First-principles data

compound	case	method	remark	result
initially bare Cu(110), after adsorbing 1.4 H per nm²	reaction 1/2 H2(g) → H(surface), 0.72 nm² cell	RPBE//r2SCAN+rVV10	r2SCAN+rVV10 missed its lab check	average ΔE of reaction over the coverage range from zero to the present coverage 0.02 eV
initially bare monoclinic HfO2(-111), after replacing 10.7 O per nm² by 2 F each	reaction O(surface) + 2 HF(g) → 2 F(surface) + H2O(g), 1.31 nm² cell	RPBE//r2SCAN+rVV10	not checked against measurements; a rebuilt layer, which a real surface needn't reach	average ΔE of reaction over the coverage range from zero to the present coverage -1.20 eV; average reaction energy from 6.9 per nm² to this coverage -0.94 eV
Si(110), with one H on each top Si atom, after replacing 0.8 H per nm² by Br	reaction H(surface) + HBr(g) → Br(surface) + H2(g), 1.25 nm² cell	RPBE//r2SCAN+rVV10	r2SCAN+rVV10 missed its lab check on metals	average ΔE of reaction over the coverage range from zero to the present coverage -0.57 eV
Cl-covered Al(110) at a coverage of 8.9 Cl atoms/nm², starting from the clean surface	reaction HCl(g) → Cl(surface) + 1/2 H2(g), 0.90 nm² supercell	r2SCAN+rVV10	this method missed its lab check; a rebuilt layer, which a real surface needn't reach	average ΔE of reaction over the coverage range from zero to the present coverage -1.51 eV